DFT results

formula, case, method, remark, specific resistance [fΩ m²], mean electron reflection probability (incident from the lower Cu) [%], mean electron reflection probability (incident from the upper LaSi2) [%], Landauer conductance per area [×10¹⁵ S/m²]
Cu(111) (fcc)/LaSi₂(100) (ThSi₂-type) contact, "from bottom to top, interface supercell of 22:2 surface cells, strain no more than 2.5%, close-packed rows 12° off those of the crystal before", LAK + Landauer transport, the same calculation in r2SCAN missed its lab check on sharp joins of pure metals; an idealized interface, 1.50, 69.8, 31.6, 0.3368